Simulation summary

ordered Na0.5Li0.5CoO2 [R-3m], m/n superlattice, m = 1, n = 1; PBE; atomic volume: 9.0 Å³/atom